DFT results

With HSE06 hybrid DFT, we obtain for InB3N4 (space group Cm) a theoretical band gap Eg of 2.00 eV.